First-principles data

r2SCAN gives In2Ru in P4/mmm, #123 an average interband contribution to Im(ε) in the 800–2500 nm range of 6.4. r2SCAN predicts that Au6BaGe2 in P4/mmm, #123 has an average interband contribution to Im(ε) in the 800–2500 nm range of 35. r2SCAN gives NbPt2Ta5 in P-4m2, #115 an average interband contribution to Im(ε) in the 800–2500 nm range of 54. r2SCAN gives CuRh4Zr3 in Pmmm, #47 an average interband contribution to Im(ε) in the 800–2500 nm range of 26. r2SCAN predicts that IrSnTi in Pnma, #62 has an average interband contribution to Im(ε) in the 800–2500 nm range of 25. r2SCAN predicts that In2MgY2 in P4/mbm, #127 has an average interband contribution to Im(ε) in the 800–2500 nm range of 29. r2SCAN gives AuCu5Pt6 in Immm, #71 an average interband contribution to Im(ε) in the 800–2500 nm range of 40. r²SCAN+U predicts that BaNd2Mn2O7 in I4/mmm has an average interband contribution to Im(ε) in the 800–2500 nm range of 4.8. r2SCAN gives Au15Pd in P-6m2, #187 an average interband contribution to Im(ε) in the 800–2500 nm range of 8.4. r2SCAN predicts that Ni2TaZr in Amm2, #38 has an average interband contribution to Im(ε) in the 800–2500 nm range of 43. r2SCAN predicts that AuBa2Pd2 in Immm, #71 has an average interband contribution to Im(ε) in the 800–2500 nm range of 19. r2SCAN predicts that Ir4MgZr3 in R-3m, #166 has an average interband contribution to Im(ε) in the 800–2500 nm range of 25.